Formula; Space group; System; Method; Result
TiMoN₂; P3m1, No. 156; +2.4% biaxial strain in the (0001) plane, other dimensions held; PBE; "average nearest-neighbor distance 2.181 Å; shortest bond length from Mo to its first coordination sphere 2.212 Å; maximum first-shell Mo–neighbour separation r_max 2.238 Å"
Li₄MnCo₃O₈; R3̄m, No. 166; -3% biaxial strain in the (0001) plane, other dimensions held; PBE; "average nearest-neighbor distance 1.953 Å; shortest bond length from Co to its first coordination sphere 1.917 Å; maximum first-shell Co–neighbour separation r_max 1.925 Å"
YScTi₂O₆; P3̄m1, No. 164; on the lattice of YScAl2O6; PBE; "average nearest-neighbor distance 1.983 Å; average of the 5 shortest interatomic distances from the Ti site 1.940 Å"
HfZr₂VSe₈; P3m1, No. 156; on the lattice of HfZr2VS8; rev-vdW-DF2; "average nearest-neighbor distance 2.606 Å; average of the 3 shortest interatomic distances from the Se site 2.606 Å"
germanium nitride (Ge₃N₄); I4̄3d, No. 220; +1.5% biaxial strain in the (111) plane, other dimensions held; PBEsol; "average nearest-neighbor distance 1.860 Å; shortest bond length from N to its first coordination sphere 1.858 Å; maximum first-shell N–neighbour separation r_max 1.868 Å"
LuSBr; -; 2D sheet; LDA; "average nearest-neighbor distance 2.639 Å; geometric thickness (center to center of the outermost atoms) 5.950 Å; lattice parameter a 3.839 Å; b 5.168 Å; average of the 6 shortest interatomic distances from the Lu site 2.648 Å"
BaCaTi₂O₆; P4/mmm, No. 123; +1.5% biaxial strain in the (001) plane, other dimensions held; PBEsol; "average nearest-neighbor distance 2.114 Å; shortest bond length from Ti to its first coordination sphere 1.892 Å; maximum first-shell Ti–neighbour separation r_max 2.008 Å"
LiCa₂BiO₄; P4/mmm, No. 123; on the lattice of LiCa2InO4; PBE; "average nearest-neighbor distance 2.143 Å; average of the 4 shortest interatomic distances from the Bi site 2.043 Å"
RuNiCuAl₂; I4mm, No. 107; on the lattice of RuNiAgAl2; PBE; "average nearest-neighbor distance 2.537 Å; average of the 14 shortest interatomic distances from the Cu site 2.831 Å"
zinc metasilicate (ZnSiO₃); Ibam, No. 72; +1% uniaxial strain along [010], other dimensions held; PBEsol; "average nearest-neighbor distance 1.695 Å; shortest bond length from O to its first coordination sphere 1.632 Å; maximum first-shell O–neighbour separation r_max 1.636 Å"
Pt₃CoGeSi₃; Pm, No. 6; -1.5% biaxial strain in the (001) plane, other dimensions held; r²SCAN; "average nearest-neighbor distance 2.348 Å; shortest bond length from Si to its first coordination sphere 2.304 Å; maximum first-shell Si–neighbour separation r_max 2.697 Å"
InGa3P4; P3m1; on the lattice of InGa3As4; r²SCAN; "average nearest-neighbor distance 2.482 Å; average of the 4 shortest interatomic distances from the P site 2.506 Å"
SeBr; Aea2; +1.6% biaxial strain in the (010) plane, other dimensions held; rev-vdW-DF2; "average nearest-neighbor distance 2.398 Å; shortest bond length from Br to its first coordination sphere 2.463 Å; maximum first-shell Br–neighbour separation r_max 2.463 Å"
RuNbTe₄; -; 2D sheet; PBEsol; "average nearest-neighbor distance 2.682 Å; geometric thickness (center to center of the outermost atoms) 3.803 Å; lattice parameter a 3.660 Å; b 5.987 Å; average of the 6 shortest interatomic distances from the Ru site 2.668 Å"
Pb₂TiNbO₆; P4/mmm, No. 123; -2.25% biaxial strain in the (001) plane, other dimensions held; PBE; "average nearest-neighbor distance 2.125 Å; shortest bond length from Ti to its first coordination sphere 1.970 Å; maximum first-shell Ti–neighbour separation r_max 1.999 Å"
niobium ditelluride (NbTe₂); -; 2D sheet, on the lattice of MoTe2; PBE; "average nearest-neighbor distance 2.799 Å; geometric thickness (center to center of the outermost atoms) 3.820 Å; average of the 6 shortest interatomic distances from the Nb site 2.799 Å"
LaAlO3; R3m; on the lattice of InAlO3; r²SCAN; "average nearest-neighbor distance 1.863 Å; average of the 6 shortest interatomic distances from the La site 2.251 Å"
RuPdNi₂Ge₄; Pm, No. 6; +2.25% biaxial strain in the (100) plane, other dimensions held; PBE; "average nearest-neighbor distance 2.460 Å; shortest bond length from Ru to its first coordination sphere 2.412 Å; maximum first-shell Ru–neighbour separation r_max 2.607 Å"
GeSSe; P3m1, No. 156; +1% uniaxial strain along [1-100], other dimensions held; PBE+D3(BJ); "average nearest-neighbor distance 2.482 Å; shortest bond length from Ge to its first coordination sphere 2.455 Å; maximum first-shell Ge–neighbour separation r_max 2.546 Å"
Ti₃GeO₈; P4/mmm, No. 123; on the lattice of Hf3GeO8; PBE; "average nearest-neighbor distance 2.176 Å; average of the 8 shortest interatomic distances from the Ti site 2.176 Å"
Ba2TiSnO6; Pmm2; +1% biaxial strain in the (010) plane, other dimensions held; PBEsol; "average nearest-neighbor distance 2.142 Å; shortest bond length from Sn to its first coordination sphere 2.047 Å; maximum first-shell Sn–neighbour separation r_max 2.086 Å"
Li₂ZrMoO₆; R3, No. 146; +1.5% shear strain between [11-20] and [0001]; PBE; "average nearest-neighbor distance 1.942 Å; shortest bond length from Li to its first coordination sphere 2.004 Å; maximum first-shell Li–neighbour separation r_max 2.190 Å"
sarcopside-type Ni3P2O8; P21/c; +3% uniaxial strain along [010], other dimensions held; PBEsol; "average nearest-neighbor distance 1.666 Å; shortest bond length from Ni to its first coordination sphere 1.999 Å; maximum first-shell Ni–neighbour separation r_max 2.177 Å"
RuCuCo; Imm2, No. 44; on the lattice of RuIrCo; PBE; "average nearest-neighbor distance 2.584 Å; average of the 12 shortest interatomic distances from the Cu site 2.648 Å"